We ran r2SCAN on Ba2Au6AlBi [R-3m] and found that its first-neighbor distance r(Au–Al) is 2.48 Å, its first-neighbor distance r(Au–Bi) is 2.96 Å and its first-neighbor distance r(Ba–Au) is 3.48 Å.

We ran r2SCAN+rVV10 on C9H8Cl3NO2 [P-1] and found that its first-neighbor distance r(C–Cl) is 1.72 Å.

We ran r2SCAN on Ca2Cu4GaSi3 [P-4m2] and found that its first-neighbor distance r(Cu–Si) is 2.36 Å, its first-neighbor distance r(Cu–Ga) is 2.44 Å and its first-neighbor distance r(Ca–Si) is 3.07 Å.

We ran r2SCAN+rVV10 on Fr2Cu2HfSe4 [C222] and found that its first-neighbor distance r(Cu–Se) is 2.50 Å, its first-neighbor distance r(Hf–Se) is 2.51 Å and its first-neighbor distance r(Fr–Se) is 3.72 Å.